Computed values

Within r2SCAN molecular dynamics, the recoil ejection of W from the surface of bare W(100) slab (kick 25° from the outward normal at a random open azimuth to the W atom, which has 9 W-W bonds to the surface and is outermost, 0.80 nm² cell at 0 K, one trajectory after a recoil of 13.4 eV) is found to have an upward displacement of the W atom at 17.44 fs of 0.58 angstrom, an upward displacement of the W atom at 32.99 fs of 1.05 angstrom, an upward displacement of the W atom at 49.53 fs of 1.51 angstrom, an upward displacement of the W atom at 70 fs of 2.02 angstrom, an upward displacement of the W atom at 94.9 fs of 2.55 angstrom and an upward displacement of the W atom at 121.36 fs of 3.03 angstrom.